[LDA] ordered Sn0.5Ge0.5Bi2Te4 in C2/m, 2D form, 1-layer: ionisation energy = 5.19 eV
[rev-vdW-DF2] lead(II) oxide (PbO) in Pmn21, 2D form, 1-layer: ionisation energy = 4.89 eV
[LAK] ordered MoS1.5Te0.5, 2D form: ionisation energy = 5.58 eV
[HSE06] (110)-oriented chalcopyrite magnesium germanium arsenide surface, film 8.4 angstroms in thickness: ionisation energy = 5.62 eV
[LDA] bismuth tellurochloride (BiTeCl) in P63mc, 2D form, 3 layers thick (remark: doubtful): ionisation energy = 7.10 eV
[PBE] niobium(V) oxide (Nb2O5) in Pmmn, (010) face, film 6.4 angstroms in thickness: ionisation energy = 5.75 eV [expt.: Nb2O5 (phase not stated): ionisation energy 7.79 eV]
[PBE+D3(BJ)] ordered WS1.5Se0.5 in Pm, 2D form, 2 layers thick (remark: doubtful): ionisation energy = 4.83 eV
[PBE] Br1 P1 W1, 2D form (remark: doubtful): ionisation energy = 3.19 eV